DFT results

Compound	Symmetry	Case	Functional	Average DOS within approximately ±0.2 eV of the Fermi level [states/eV per atom]
hexagonal ThIrAl	P-62m	(10-10) surface, film thickness 18.5 Å	MS0	0.686